MgO (Fm-3m), point defect Re_{Mg}, q = +1, S = 1, ~D4h symmetry | r2SCAN on HSE06 geometries | integrated spin density summed over all Mg sites 0.03 electrons | integrated spin density summed over all O sites 0.46 electrons | integrated spin density summed over all Re sites 1.51 electrons